1. gaseous V(NtBu)Br3, name: tribromo(tert-butylimido)vanadium: ωB97M-V//ωB97X-D3(BJ) Br 4p character of the orbital vacated on vertical ionization 65 %, N 2p character of the orbital vacated on vertical ionization 22 %, V 3d character of the orbital vacated on vertical ionization 6 %, C 2p character of the orbital vacated on vertical ionization 6 %, RMS radius of the vertically ionized orbital 2.3 Å